Task: estimate the TASK on r²SCAN+rVV10 geometries result for 2H-MoS2 (P63/mmc) with Se on 6.25% of the S sites (2.3×10²¹ cm⁻³) (bulk layered crystal, periodic array of neutral dopants, at the undoped r2SCAN+rVV10 lattice, no spin-orbit coupling) (remark: not checked against measurements).
Answer: VBM energy of the doped crystal relative to the pristine VBM, after alignment at the host cores 0.006 eV, spectral weight retained by the valence band edge 100 %, VBM weight on Se 1.4 %, EC(doped) − EC(undoped) with the host cores aligned -0.021 eV, CBM spectral weight 99 % and atom-projected weight of Se at the conduction band edge EC 3.5 %

Q: What does r²SCAN on r²SCAN+rVV10 geometries give for HfS2 (P-3m1) with 2.08% of the Hf sites occupied by V (3.1×10²⁰ cm⁻³) (layered bulk, neutral dopants in a periodic supercell, undoped r2SCAN+rVV10 lattice parameters, without SOC) (remark: not checked against measurements)?
A: The VBM energy of the doped crystal relative to the pristine VBM, after alignment at the host cores is 0.009 eV, the spectral weight retained by the valence band edge is 100 %, the VBM weight on V is 0.1 %, the valence band edge spin splitting (minority minus majority) is -0.002 eV, the EC(doped) − EC(undoped) with the host cores aligned is 0.025 eV and the CBM spectral weight is 80 %.

Task: estimate the LAK on r²SCAN geometries result for Si3Ge in the P-4m2 structure with 0.521% substitution of Si by C (1.9×10²⁰ cm⁻³) (ordered alloy, periodic array of neutral dopants, site next to 4 Si, undoped r2SCAN lattice, site symmetry -42m, no SOC) (remark: not checked against measurements; another form is close in energy, and other methods may prefer it).
Answer: VBM energy of the doped crystal relative to the pristine VBM, after alignment at the host cores 0.000 eV, spectral weight retained by the valence band edge 99 %, VBM weight on C 0.3 %, EC(doped) − EC(undoped) with the host cores aligned -0.007 eV, CBM spectral weight 99 % and atom-projected weight of C at the conduction band edge EC 0.0 %

Q: What does LAK on r²SCAN geometries give for heavily doped β-Ga2O3 (C2/m) in which Ce occupies 1.67% of the Ga positions (N_Ce = 6.3×10²⁰ cm⁻³) (neutral dopant in a periodic supercell, site coordinated by 6 O, undoped r2SCAN lattice parameters, without SOC) (remark: not checked against measurements; dopant states pin the Fermi level, so the carrier count is an estimate)?
A: The VBM energy of the doped crystal relative to the pristine VBM, after alignment at the host cores is -0.008 eV, the spectral weight retained by the valence band edge is 95 %, the VBM weight on Ce is 0.2 %, the valence band edge spin splitting (minority minus majority) is 0.000 eV, the EC(doped) − EC(undoped) with the host cores aligned is 0.069 eV and the CBM spectral weight is 96 %.

Task: estimate the TASK on r²SCAN geometries result for Be-doped GaSb (F-43m, 2.7×10²⁰ cm⁻³, 1.56% of Ga sites substituted) (neutral dopants in a periodic supercell, lattice constants fixed at the undoped r2SCAN+rVV10 values, without SOC) (remark: not checked against measurements).
Answer: VBM energy of the doped crystal relative to the pristine VBM, after alignment at the host cores 0.024 eV, spectral weight retained by the valence band edge 99 %, VBM weight on Be 0.2 %, EC(doped) − EC(undoped) with the host cores aligned 0.027 eV, CBM spectral weight 98 % and atom-projected weight of Be at the conduction band edge EC 0.2 %

Task: estimate the LAK on r²SCAN+rVV10 geometries result for 2H-MoS2 (P63/mmc) substitutionally doped with tellurium to 7.7×10²⁰ cm⁻³ (2.08% of the sulfur sites) (layered bulk, neutral dopants in a periodic supercell, undoped r2SCAN+rVV10 lattice parameters, without SOC) (remark: not checked against measurements).
Answer: VBM energy of the doped crystal relative to the pristine VBM, after alignment at the host cores 0.009 eV, spectral weight retained by the valence band edge 99 %, VBM weight on Te 0.7 %, EC(doped) − EC(undoped) with the host cores aligned -0.023 eV, CBM spectral weight 97 % and atom-projected weight of Te at the conduction band edge EC 2.0 %

Task: estimate the r²SCAN result for α-Ga2O3 (R-3c) with Sb on 3.12% of the Ga sites (1.3×10²¹ cm⁻³) (periodic array of neutral dopants, at the undoped r2SCAN lattice, no spin-orbit coupling) (remark: not checked against measurements).
Answer: VBM energy of the doped crystal relative to the pristine VBM, after alignment at the host cores -0.016 eV, spectral weight retained by the valence band edge 95 % and VBM weight on Sb 0.5 %

Task: estimate the HSE06 on r²SCAN geometries result for 1.3×10²¹ cm⁻³ Ti-doped SiC (polytype 4H, P63mc, Si-site dopant fraction 2.78%) (r2SCAN cell dimensions of the dopant-free crystal, periodic neutral dopants, k site 4-fold coordinated by C, local point group 3m, spin-orbit effects excluded) (remark: not checked against measurements; another form is close in energy, and other methods may prefer it).
Answer: VBM energy of the doped crystal relative to the pristine VBM, after alignment at the host cores -0.082 eV, spectral weight retained by the valence band edge 95 %, VBM weight on Ti 1.2 %, EC(doped) − EC(undoped) with the host cores aligned -0.072 eV, CBM spectral weight 89 % and atom-projected weight of Ti at the conduction band edge EC 23 %

Q: What does TASK on r²SCAN geometries give for 4H-SiC (P63mc) with Bi on 0.781% of the Si sites (3.8×10²⁰ cm⁻³) (periodic array of neutral dopants, site beside 4 C (quasi-cubic), at the undoped r2SCAN lattice, site symmetry 3m, no spin-orbit coupling) (remark: not checked against measurements; another form is close in energy, and other methods may prefer it)?
A: The VBM energy of the doped crystal relative to the pristine VBM, after alignment at the host cores is -0.004 eV, the spectral weight retained by the valence band edge is 98 %, the VBM weight on Bi is 0.5 %, the valence band edge spin splitting (minority minus majority) is 0.009 eV, the EC(doped) − EC(undoped) with the host cores aligned is 0.001 eV and the CBM spectral weight is 84 %.

Q: What does TASK on r²SCAN geometries give for rutile GeO2 (P42/mnm) with a 4.17% W fraction on the Ge sublattice (1.5×10²¹ cm⁻³) (neutral dopants repeated periodically, r2SCAN lattice constants of the undoped host, site symmetry mmm (D2h), SOC neglected) (remark: not checked against measurements; another form is close in energy, and other methods may prefer it)?
A: The VBM energy of the doped crystal relative to the pristine VBM, after alignment at the host cores is -0.025 eV, the spectral weight retained by the valence band edge is 99 %, the VBM weight on W is 0.1 %, the valence band edge spin splitting (minority minus majority) is 0.004 eV, the EC(doped) − EC(undoped) with the host cores aligned is 0.171 eV and the CBM spectral weight is 94 %.

Task: estimate the r²SCAN result for Sn-substituted α-Ga2O3 (R-3c) ([Sn] = 1.3×10²¹ cm⁻³, 3.12% of Ga sites) (non-SOC calculation, ordered array of neutral impurities, host at its undoped r2SCAN lattice constants) (remark: not checked against measurements).
Answer: VBM energy of the doped crystal relative to the pristine VBM, after alignment at the host cores -0.054 eV, spectral weight retained by the valence band edge 98 %, VBM weight on Sn 0.1 %, EC(doped) − EC(undoped) with the host cores aligned -0.122 eV, CBM spectral weight 99 % and atom-projected weight of Sn at the conduction band edge EC 3.9 %

Task: estimate the HSE06 on r²SCAN geometries result for Zn-site-doped ZnO (P63mc, [Re]/([Re]+[Zn]) = 2.78%, N_Re = 1.2×10²¹ cm⁻³) (neutral dopant array, unrelaxed cell (undoped r2SCAN lattice), site symmetry 1, SOC off) (remark: not checked against measurements; another form is close in energy, and other methods may prefer it).
Answer: VBM energy of the doped crystal relative to the pristine VBM, after alignment at the host cores -0.059 eV, spectral weight retained by the valence band edge 83 %, VBM weight on Re 0.5 % and valence band edge spin splitting (minority minus majority) 0.022 eV

Q: What does TASK on r²SCAN+rVV10 geometries give for 2H-WSe2 (P63/mmc) substitutionally doped with chlorine to 3.2×10²⁰ cm⁻³ (1% of the selenium sites) (layered bulk, neutral dopants in a periodic supercell, undoped r2SCAN+rVV10 lattice parameters, without SOC) (remark: not checked against measurements)?
A: The VBM energy of the doped crystal relative to the pristine VBM, after alignment at the host cores is -0.015 eV, the spectral weight retained by the valence band edge is 99 %, the VBM weight on Cl is 0.1 %, the valence band edge spin splitting (minority minus majority) is 0.007 eV, the EC(doped) − EC(undoped) with the host cores aligned is -0.045 eV and the CBM spectral weight is 85 %.

Q: What does LAK on r²SCAN geometries give for Br-doped ZnTe (F-43m, 2.8×10²⁰ cm⁻³, 1.56% of Te sites substituted) (neutral dopants in a periodic supercell, lattice constants fixed at the undoped r2SCAN+rVV10 values, without SOC) (remark: not checked against measurements)?
A: The VBM energy of the doped crystal relative to the pristine VBM, after alignment at the host cores is -0.029 eV, the spectral weight retained by the valence band edge is 97 %, the VBM weight on Br is 0.2 %, the EC(doped) − EC(undoped) with the host cores aligned is -0.175 eV, the CBM spectral weight is 62 % and the atom-projected weight of Br at the conduction band edge EC is 3.4 %.

Q: What does LAK on r²SCAN geometries give for Si-substituted α-Ga2O3 (R-3c) ([Si] = 2.6×10²¹ cm⁻³, 6.25% of Ga sites) (non-SOC calculation, ordered array of neutral impurities, host at its undoped r2SCAN lattice constants) (remark: not checked against measurements)?
A: The VBM energy of the doped crystal relative to the pristine VBM, after alignment at the host cores is -0.019 eV, the spectral weight retained by the valence band edge is 91 %, the VBM weight on Si is 0.1 %, the EC(doped) − EC(undoped) with the host cores aligned is -0.156 eV, the CBM spectral weight is 99 % and the atom-projected weight of Si at the conduction band edge EC is 2.1 %.

Task: estimate the LAK on r²SCAN geometries result for Sb-doped ZnTe (F-43m, 5.6×10²⁰ cm⁻³, 3.12% of Te sites substituted) (neutral dopants in a periodic supercell, lattice constants fixed at the undoped r2SCAN+rVV10 values, without SOC) (remark: not checked against measurements).
Answer: VBM energy of the doped crystal relative to the pristine VBM, after alignment at the host cores 0.159 eV, spectral weight retained by the valence band edge 87 %, VBM weight on Sb 12 %, EC(doped) − EC(undoped) with the host cores aligned 0.055 eV, CBM spectral weight 96 % and atom-projected weight of Sb at the conduction band edge EC 0.9 %

Q: What does HSE06 on r²SCAN geometries give for BAs (F-43m) with 6.25% of the B atoms replaced by Be (2.3×10²¹ cm⁻³) (non-SOC calculation, ordered array of neutral impurities, host at its undoped r2SCAN lattice constants) (remark: not checked against measurements)?
A: The VBM energy of the doped crystal relative to the pristine VBM, after alignment at the host cores is 0.308 eV, the spectral weight retained by the valence band edge is 95 %, the VBM weight on Be is 4.0 %, the EC(doped) − EC(undoped) with the host cores aligned is 0.158 eV, the CBM spectral weight is 98 % and the atom-projected weight of Be at the conduction band edge EC is 1.8 %.

Q: What does HSE06 on r²SCAN geometries give for cubic SrTiO3 (Pm-3m) with Hf on 6.25% of the Ti sites (1.0×10²¹ cm⁻³) (periodic array of neutral dopants, at the undoped r2SCAN lattice, no spin-orbit coupling) (remark: not checked against measurements; forms that distort the whole host were lower)?
A: The VBM energy of the doped crystal relative to the pristine VBM, after alignment at the host cores is -0.024 eV, the spectral weight retained by the valence band edge is 100 %, the VBM weight on Hf is 0.0 %, the EC(doped) − EC(undoped) with the host cores aligned is 0.046 eV, the CBM spectral weight is 88 % and the atom-projected weight of Hf at the conduction band edge EC is 0.7 %.

Task: estimate the LAK on r²SCAN geometries result for α-Ga2O3 (R-3c) with Al on 6.25% of the Ga sites (2.6×10²¹ cm⁻³) (periodic array of neutral dopants, at the undoped r2SCAN lattice, no spin-orbit coupling) (remark: not checked against measurements).
Answer: VBM energy of the doped crystal relative to the pristine VBM, after alignment at the host cores 0.018 eV, spectral weight retained by the valence band edge 97 %, VBM weight on Al 0.1 %, EC(doped) − EC(undoped) with the host cores aligned 0.077 eV, CBM spectral weight 99 % and atom-projected weight of Al at the conduction band edge EC 1.4 %

Q: What does TASK on r²SCAN geometries give for InAlP2 in the P-4m2 structure with 6.25% substitution of Al by Cd (6.8×10²⁰ cm⁻³) (neutral dopants arranged periodically in an ordered alloy, fixed undoped r2SCAN cell, without spin-orbit interaction) (remark: not checked against measurements)?
A: The VBM energy of the doped crystal relative to the pristine VBM, after alignment at the host cores is 0.081 eV, the spectral weight retained by the valence band edge is 94 %, the VBM weight on Cd is 2.1 %, the EC(doped) − EC(undoped) with the host cores aligned is 0.061 eV, the CBM spectral weight is 97 % and the atom-projected weight of Cd at the conduction band edge EC is 0.9 %.

Task: estimate the TASK on r²SCAN+rVV10 geometries result for 2H-MoTe2 (P63/mmc) substitutionally doped with iodine to 2.6×10²⁰ cm⁻³ (1% of the tellurium sites) (layered bulk, neutral dopants in a periodic supercell, undoped r2SCAN+rVV10 lattice parameters, without SOC) (remark: not checked against measurements).
Answer: VBM energy of the doped crystal relative to the pristine VBM, after alignment at the host cores -0.010 eV, spectral weight retained by the valence band edge 99 %, VBM weight on I 0.1 %, valence band edge spin splitting (minority minus majority) 0.011 eV, EC(doped) − EC(undoped) with the host cores aligned -0.027 eV and CBM spectral weight 93 %

Task: estimate the LAK on r²SCAN+rVV10 geometries result for selenium-doped 2H-MoTe2 (P63/mmc) at a doping concentration of 1.6×10²¹ cm⁻³ (6.25% of Te sites) (layered bulk, neutral dopants in a periodic supercell, undoped r2SCAN+rVV10 lattice parameters, without SOC) (remark: not checked against measurements).
Answer: VBM energy of the doped crystal relative to the pristine VBM, after alignment at the host cores 0.023 eV, spectral weight retained by the valence band edge 98 %, VBM weight on Se 2.3 %, EC(doped) − EC(undoped) with the host cores aligned 0.008 eV, CBM spectral weight 88 % and atom-projected weight of Se at the conduction band edge EC 1.1 %

Task: estimate the HSE06 on r²SCAN geometries result for Fd-3m diamond containing 2.8×10²¹ cm⁻³ of substitutional Te (1.56% of all C sites) (periodic dopant array, charge state q = 0, cell fixed to the undoped r2SCAN lattice, local symmetry 3m, no SOC) (remark: not checked against measurements; another form is close in energy, and other methods may prefer it).
Answer: VBM energy of the doped crystal relative to the pristine VBM, after alignment at the host cores 0.103 eV, spectral weight retained by the valence band edge 89 % and VBM weight on Te 6.4 %

Q: What does r²SCAN give for Y-doped InAs (F-43m, 2.8×10²⁰ cm⁻³, 1.56% of In sites substituted) (neutral dopants in a periodic supercell, lattice constants fixed at the undoped r2SCAN+rVV10 values, without SOC) (remark: not checked against measurements)?
A: The VBM energy of the doped crystal relative to the pristine VBM, after alignment at the host cores is -0.030 eV, the spectral weight retained by the valence band edge is 98 %, the VBM weight on Y is 1.0 %, the EC(doped) − EC(undoped) with the host cores aligned is 0.045 eV, the CBM spectral weight is 97 % and the atom-projected weight of Y at the conduction band edge EC is 0.3 %.